Computed values

1. Na3Co2S4 (#8): r²SCAN formation energy -0.8 eV/atom